Simulation summary

crystal & system & theory & remark & result \\
\hline
(OH + H)/Si$_{0.5}$Ge$_{0.5}$(100) (Si–OH and Ge–H on each dimer, alternate sides of the row) & surface Si atom (bonded to O, Si and Ge, and to O of the adsorbate; 1.4 Å below the adsorbate-free surface's top heavy atom) beside reacted RuO4 (split into O2Ru (on Ge and Si), O (on Si) and O (on Ge and Si)), adsorption density 0.82 nm⁻² & PBEsol ΔSCF on r²SCAN+rVV10 geometries & its lab check passed, but had no case like this; one random arrangement of the alloy; other products may be lower & core-level Si 2p3/2 binding energy (from the vacuum level of the adsorbate-free surface, calibrated to one measured line) 104.85 eV; core-level Si 2p3/2 binding-energy shift (relative to the substrate's own line) 1.09 eV \\
(V_N + 2F) defect near the interface of Si$_2$N$_2$O with the Si(001) substrate & 0.2 Å from interface 1 on the Si side & hybrid DFT (HSE06) & one site in one model; one charge is only metastable; this method missed its lab check & transition level above valence band of Si (+3/+2) -0.04 eV \\